First-principles data

1. chalcopyrite CdSiAs$_2$, (1 1 0) slab, As-terminated, with CdSi beneath, from the bulk band edges: r²SCAN VBM depth below vacuum 5.1 eV
2. PbSnTe$_2$ (space group R3m, #160), (01$\bar{1}$8) slab, Te-terminated, with Pb beneath, from the bulk band edges: r²SCAN+rVV10 VBM depth below vacuum 4.5 eV
3. BiMg$_2$MnO$_6$ (space group R3, #146), (2$\bar{1}$$\bar{1}$3) slab, Mg-terminated, with O beneath, from the bulk band edges: r²SCAN VBM depth below vacuum 5.8 eV
4. CuInSeS (space group Cc, #9), (1 1 $\bar{1}$) slab, Cu-terminated, with Se beneath, from the bulk band edges: r²SCAN VBM depth below vacuum 5.2 eV
5. NaAg$_3$O$_2$ (space group Ibam, #72), (0 1 1) slab, terminated by half a plane of Na, with O beneath, from the bulk band edges: r²SCAN VBM depth below vacuum 4.0 eV
6. SrZnSbF (space group P4/nmm, #129), (1 0 1) slab, Sr-terminated, with ZnF beneath, from the bulk band edges: r²SCAN VBM depth below vacuum 2.7 eV
7. ordered Mg$_{0.5}$Cd$_{0.5}$Te (space group R3m, #160), (10$\bar{1}$4) slab, terminated by half a plane of MgCd, with 2 Te beneath, from the bulk band edges: r²SCAN+rVV10 VBM depth below vacuum 6.1 eV
8. SiO$_2$ (space group Cc, #9), (1 1 0) slab, O-terminated, with SiO beneath, from the bulk band edges: r²SCAN VBM depth below vacuum 9.9 eV [measured: SiO2 (amorphous): ionisation energy 9.4 eV]